First-principles data

## Mn-Ir-Pt-Sn compound Mn4IrPt3Sn4 [P-43m, cubic]
DFT (r2SCAN) results
volume per atom: 20 Å³ per atom

## Rb-Mg-Bi compound RbMgBi [P4/nmm, tetragonal], (100)-oriented surface, 12.4 Å thick
HISS results
computed Eg^dir: 1.041 eV

## Cu-Ag-Al compound Cu4Ag4Al [Cm, monoclinic]
EAM (force field) results
Voigt–Reuss–Hill shear modulus: 34.29 GPa
polycrystalline Young's modulus (Hill): 93.81 GPa
max. Γ phonon freq. (computed cell): 251.9 cm^-1
Hill-averaged Poisson ratio: 0.368
polycrystalline longitudinal sound velocity: 4.337 km s⁻¹
speed of sound (shear waves, polycrystal): 1.982 km s⁻¹

## niobium nickel boride (NbNiB2) [Pnma, orthorhombic], Al dopant on a Ni site (Al_Ni), 12.5% Al substitution
DFT (r2SCAN) results
lattice parameter along the a axis: 6.061 Å
cell parameter along the b axis: 3.117 Å
c lattice constant: 8.177 Å
⟨d⟩ from the doped site to its 5 NNs: 2.170 Å
change in average atomic volume: 1.039 %

## Ru9Ir5 [P3m1]
r2SCAN+D3(BJ)+SOC results
electronic DOS in a window of about ±0.4 eV centered on the Fermi energy: 0.844 states/eV per atom

## HgRbF2Br [P21/m, monoclinic]
DFT (LDA) results
conduction-band effective mass: 0.58 m0

## magnesium tin zinc oxide (MgSn3Zn2O6) [Cm, monoclinic], neutral Mg on the Zn site (Mg_Zn) (site 1 of 2), supercell size: 24 atoms, reference: pure elements
rVV10 results
E_form: -2.4 eV

## yttrium nickel aluminum boride (YNi3AlB) [P6/mmm, hexagonal], neutral Al on the Y site (Al_Y) (next to 6 B, 12 Ni and 2 Y), calculated in a cell of 36 atoms
BEEF-vdW results
electronic DOS in a window of about ±0.4 eV centered on the Fermi energy: 0.585 states/eV per atom

## hafnium zirconium molybdenum carbide (HfZr2MoC4) [R3m, rhombohedral], neutral Zr on the Hf site (Zr_Hf), supercell size: 32 atoms, reference: pure elements
r2SCAN+SOC results
remark: doubtful: the cells may differ in a second way, such as a distortion that only some of them made, so their differences needn't come from the stated change
E_form: 0.0 eV

## niobium aluminum carbide (NbAlC) [P4/nmm, tetragonal], (110)-oriented surface, 6.6 Å thick
PET-OMAD-S (machine-learned potential) results
surface energy: 1.3 J/m2

## scandium hafnium nitride (ScHfN2) [R-3m, rhombohedral], (11-20)-oriented surface, 4.8 Å thick
DFT-PBEsol results
electronic DOS in a window of about ±0.2 eV centered on the Fermi energy: 0.500 states/eV per atom

## Al2TiSr2BaO9 [P-3m1, trigonal]
DFT-PBEsol results
volume per atom: 11 Å³ per atom